DFT results

crystal  symmetry  theory  result
C₇H₃AgN₂O₆  P2₁/c  r2SCAN+rVV10  average volume of silver atoms by Bader partitioning 19.4 Å3; average volume of carbon atoms by Bader partitioning 9.0 Å3; average volume of oxygen atoms by Bader partitioning 14.4 Å3; average volume of nitrogen atoms by Bader partitioning 6.6 Å3; average volume of hydrogen atoms by Bader partitioning 4.3 Å3
Y2Zr2N3  C2/m  DFT-r2SCAN  average volume of yttrium atoms by Bader partitioning 14.4 Å3; average volume of zirconium atoms by Bader partitioning 18.2 Å3; average volume of nitrogen atoms by Bader partitioning 14.4 Å3
Y2FeAgC  P4/mmm  DFT-r2SCAN  average volume of yttrium atoms by Bader partitioning 15.7 Å3; average volume of iron atoms by Bader partitioning 17.7 Å3; average volume of silver atoms by Bader partitioning 29.9 Å3; average volume of carbon atoms by Bader partitioning 14.8 Å3
Al₃ScZr₁₂  P4/mmm  DFT-r2SCAN  average volume of scandium atoms by Bader partitioning 13.3 Å3; average volume of zirconium atoms by Bader partitioning 21.5 Å3; average volume of aluminum atoms by Bader partitioning 24.8 Å3
Hf₂Rh₂Zr₇  C2/m  DFT-r2SCAN  average volume of hafnium atoms by Bader partitioning 17.2 Å3; average volume of zirconium atoms by Bader partitioning 22.2 Å3; average volume of rhodium atoms by Bader partitioning 23.5 Å3
Ag₈CaIn₄  I4/mmm  DFT-r2SCAN  average volume of calcium atoms by Bader partitioning 15.5 Å3; average volume of silver atoms by Bader partitioning 21.3 Å3; average volume of indium atoms by Bader partitioning 20.1 Å3
B₂Co₅Sc₂Zn  P4/mbm  DFT-r2SCAN  average volume of scandium atoms by Bader partitioning 9.5 Å3; average volume of cobalt atoms by Bader partitioning 12.5 Å3; average volume of zinc atoms by Bader partitioning 12.9 Å3; average volume of boron atoms by Bader partitioning 8.3 Å3
K₈P₂Po  Immm  r2SCAN+rVV10  average volume of potassium atoms by Bader partitioning 24.3 Å3; average volume of phosphorus atoms by Bader partitioning 57.4 Å3; average volume of polonium atoms by Bader partitioning 68.9 Å3
IrRu₃Zr₄  Pmmm  DFT-r2SCAN  average volume of zirconium atoms by Bader partitioning 12.9 Å3; average volume of ruthenium atoms by Bader partitioning 21.4 Å3; average volume of iridium atoms by Bader partitioning 23.5 Å3
Mn₂O₉RuSr₃  P-3m1  r2SCAN+U  average volume of strontium atoms by Bader partitioning 15.2 Å3; average volume of manganese atoms by Bader partitioning 6.9 Å3; average volume of ruthenium atoms by Bader partitioning 9.4 Å3; average volume of oxygen atoms by Bader partitioning 11.8 Å3
Tl2TiBr5Cl  I4mm  r2SCAN+rVV10  average volume of thallium atoms by Bader partitioning 30.7 Å3; average volume of titanium atoms by Bader partitioning 8.8 Å3; average volume of bromine atoms by Bader partitioning 32.4 Å3; average volume of chlorine atoms by Bader partitioning 28.7 Å3
CaPt2Zn3  Cmcm  DFT-r2SCAN  average volume of calcium atoms by Bader partitioning 14.5 Å3; average volume of platinum atoms by Bader partitioning 23.9 Å3; average volume of zinc atoms by Bader partitioning 15.3 Å3